Computed values

HSEsol gives V2W7 (P-3m1) a calculated electronic band gap of 0.0 eV.
HSE06 gives the orthorhombic B1 Rh2 Zn1 (110) surface (Cmcm, orthorhombic) (8.4 Å film) a calculated electronic band gap of 0.0 eV.
HSE06 predicts that the (110) facet of CaLa<sub>2</sub>Pd (Pnma, orthorhombic) (film thickness 9.0 Å) has a calculated electronic band gap of 0.0 eV.
HSE06 predicts that the (001) facet of TiV (P4/nmm, tetragonal) (film thickness 19.3 Å) has a calculated electronic band gap of 0.0 eV.